Within HSE06, Au2CdSiS2Se2 [Fmm2] is found to have an enthalpy of formation of -0.34 eV per atom.
the Ba-Sr-La-In compound Ba5SrLa2In8 [I4/mmm] (+2% biaxial strain in the (100) plane) was studied in PBEsol, where its density of electronic states g(E) within roughly 0.4 eV on either side of the Fermi level equals 0.746 states/eV per atom, its energy difference ΔE with respect to the unstrained lattice equals 6.332 meV per atom and its mean in-plane normal stress in the tension-positive convention equals 1.410 GPa.
Within r²SCAN, RbBrF [I4/mmm] is found to have an enthalpy of formation of -2.02 eV per atom.
AuS2Cl [C2221] was studied in r2SCAN+D3(BJ), where its E_onset (α = 10 μm⁻¹) equals 1.501 eV, its R(589 nm) equals 46.23 %, its index of refraction at 589 nm equals 3.522, its imaginary part of the refractive index at 589 nm equals 2.398, its index of refraction at 193 nm equals 2.016 and its imaginary part of the refractive index at 193 nm equals 1.232.